{"compound": "HfTi3Si8", "space_group": "Amm2", "method": "DFT (PBE)", "volume per atom [A^3/atom]": 14.9}